Within PBEsol, perovskite-type KNbO₃ (Amm2 phase, (001) film biaxially strained by +3%, pseudocubic setting with a ≤ b) (remark: not checked against measurements) is found to have a mean polar displacement of Nb along a of 0.183 Å, a mean polar displacement of Nb along b of 0.183 Å and a mean polar displacement of Nb along c of 0.000 Å.